Simulation summary

Q: What does rev-vdW-DF2 give for the reaction SiBr2I* → SiBr2* + I* on Si/Ti-terminated C54-TiSi2(131) (axes a < b < c) (remark: this method missed its lab check; a reactant or product has no intact minimum)?
A: The activation barrier from the adsorbed reactant is 0.03 eV.

Q: What does optB88-vdW//rev-vdW-DF2 give for the reaction Ru(C6H6)(tmm)* → Ru(CH2C(CH)CH2)(C6H6)* + H* on Ru(0001) precovered with 10.1 H per nm² (1.59 nm² cell, tmm: trimethylenemethane) (remark: the same calculation in rev-vdW-DF2 missed its lab check on clean surfaces' barriers; the search may have missed a lower arrangement of the layer)?
A: The activation barrier from the adsorbed reactant is 0.61 eV and the energy of the transition state less that on the clean surface, both relative to the gas is 0.20 eV.

Task: estimate the r2SCAN+rVV10//rev-vdW-DF2 result for CH3CH* → CH2CH* + H* on Si/Ti-terminated Ti5Si3(0001) (remark: the same calculation in rev-vdW-DF2 missed its lab check; run without spin, with rev-vdW-DF2's change with spin added; the program warned about an electronic state).
Answer: activation barrier from the adsorbed reactant 0.89 eV

Q: What does rev-vdW-DF2 give for HCOOH* dissociation to COOH* + H* on CH2CHCH2/Ir(211) with 1.8 CH2CHCH2 species/nm² (surface cell area 1.09 nm²) (remark: this method missed its lab check on clean surfaces' barriers)?
A: The activation barrier from the adsorbed reactant is 0.17 eV and the reverse activation barrier from the separately adsorbed products is 1.09 eV.

Q: What does r2SCAN+rVV10//rev-vdW-DF2 give for the reaction Al(C2H5)2F* → Al(C2H5)F* + C2H5* on Al/Ru-terminated RuAl(110) (remark: the same calculation in rev-vdW-DF2 missed its lab check; the slab's lower magnetic state isn't used)?
A: The activation barrier from the adsorbed reactant is 0.11 eV and the energy of the transition state relative to the gas-phase reactant is -2.25 eV.

Q: What does rev-vdW-DF2 give for the surface reaction cyclo[CH(O)CHCHCHCH](ads) → Cp(ads) + O(ads) on Rh(100) (remark: this method missed its lab check)?
A: The activation barrier from the adsorbed reactant is 0.69 eV.

Q: What does rev-vdW-DF2 give for AlCl3* decomposition to AlCl2* + Cl* over Al/Ni-terminated NiAl(110) with 22.4 atoms/nm² of predeposited nickel (surface cell area 0.94 nm²) (remark: this method missed its lab check on clean surfaces' barriers; the surface itself rearranges; the program warned about an electronic state; the layer rearranges into a higher form than its reference, and a lower one may exist)?
A: The activation barrier from the adsorbed reactant is 0.21 eV.

Q: What does r2SCAN+rVV10//rev-vdW-DF2 give for the reaction Rh(CH2CHCH2)(CO)2* → Rh(CH2CHCH2)(CO)* + CO* on Si-terminated MnP-type RhSi(011) (axes b < a < c) precovered with 7.6 I per nm² (1.58 nm² cell) (remark: the same calculation in rev-vdW-DF2 missed its lab check on clean surfaces' barriers; an adsorbed state may be short-lived)?
A: The activation barrier from the adsorbed reactant is 1.19 eV.